DFT results

* rhombohedral FrKCl2 (space group No. 166): PBEsol+SOC formation energy -1.95 eV/atom
* Mg3HfZr2N6 (space group C2/m): PET-OMat-S (machine-learned potential) formation energy -1.47 eV/atom
* monoclinic Cd4S3Te (space group No. 8): DFT-PBEsol formation energy -0.54 eV/atom
* triclinic HgTl4S2 (space group No. 2): PET-MAD-S 1.6+D3(BJ) (machine-learned potential) formation energy -0.37 eV/atom
* orthorhombic Hf2SSe3 (space group No. 31), two-dimensional structure, 1 layer: PET-OMAD-S+D3(BJ) (machine-learned potential) formation energy -1.24 eV/atom
* K2SrZn2Se3S (space group Cm): DFT-HSE06 formation energy -1.33 eV/atom
* KNaPdS2 (space group Cmc21): r2SCAN+D3(BJ)+SOC (remark: doubtful: it includes the strain energy of another functional's geometry) formation energy -1.09 eV/atom
* ZrTi3Se8 (space group P-3m1): r2SCAN+D3(BJ) formation energy -1.36 eV/atom
* tetragonal Cu15In4 (space group No. 123): OFR2 (remark: doubtful: it includes the strain energy of another functional's geometry) formation energy 0.07 eV/atom
* Pb2CdSSe2 (space group Imm2): DFT-HSE06 (remark: doubtful: it includes the strain energy of another functional's geometry) formation energy -0.58 eV/atom
* monoclinic Sb6S4Se2Te3 (space group No. 8), two-dimensional structure, 1 layer: PET-MAD-S 1.6+D3(BJ) (machine-learned potential) formation energy -0.20 eV/atom
* tetragonal In3Ga2Te3Se2 (space group No. 139): DFT-HSE06 (remark: doubtful: it includes the strain energy of another functional's geometry) formation energy -0.33 eV/atom
* LaNiSb (space group P63/mmc): MACE-MPA-0 (machine-learned potential) formation energy -0.89 eV/atom
* orthorhombic CsRbGeCl3Br (space group No. 38): GAM formation energy -1.49 eV/atom
* trigonal Ru9Ir7 (space group No. 156): DFT-r2SCAN formation energy -0.01 eV/atom
* tetragonal Zr4GaC (space group No. 124): DFT-HSE06 (remark: doubtful: it includes the strain energy of another functional's geometry) formation energy -0.35 eV/atom
* rhombohedral Sc4PtAu2Zn (space group No. 166): PET-OMat-S (machine-learned potential) formation energy -0.82 eV/atom
* tetragonal FeCo3Ga2 (space group No. 123): DFT-PBEsol formation energy -0.23 eV/atom
* tetragonal MnFe4Ni15 (space group No. 123): r2SCAN+rVV10 (remark: doubtful: it includes the strain energy of another functional's geometry) formation energy -0.15 eV/atom
* Li3TaO4 (space group Pmn21): DFT-r2SCAN formation energy -2.72 eV/atom
* tetragonal HfZrGa2 (space group No. 109): DFT-HSE06 (remark: doubtful: it includes the strain energy of another functional's geometry) formation energy -0.66 eV/atom
* triclinic Cu4In4TeSe3S4 (space group No. 1): DFT-HSE06 formation energy -0.54 eV/atom
* rhombohedral FeGa (space group No. 166): DFT-HSE06 formation energy -0.10 eV/atom
* tetragonal ZrTaRu (space group No. 107): DFT-HSE06 (remark: doubtful: it includes the strain energy of another functional's geometry) formation energy -0.52 eV/atom
* orthorhombic YZn2Ge2 (space group No. 63): PET-MAD-S 1.6 (machine-learned potential) formation energy -0.42 eV/atom
* TiMnTe8 (space group P422): DFT-PBEsol formation energy -0.19 eV/atom
* trigonal Y3C2 (space group No. 164): DFT-r2SCAN formation energy -0.49 eV/atom
* Cu8Si (space group I4/mmm): DFT-HSE06 (remark: doubtful: it includes the strain energy of another functional's geometry) formation energy -0.02 eV/atom
* W4Mo2C3 (space group Cm): MACE-MPA-0 (machine-learned potential) formation energy -0.10 eV/atom
* monoclinic Au3Ag6In2 (space group No. 12): DFT-r2SCAN formation energy -0.11 eV/atom
* orthorhombic OsSi2 (space group No. 64): r2SCAN+rVV10 (remark: doubtful: it includes the strain energy of another functional's geometry) formation energy -0.48 eV/atom; vs observed: formation enthalpy = -114.7 kJ/mol
* orthorhombic MgAuO2 (space group No. 65): DFT-PBEsol (remark: doubtful: two programs disagree under PBEsol) formation energy -1.44 eV/atom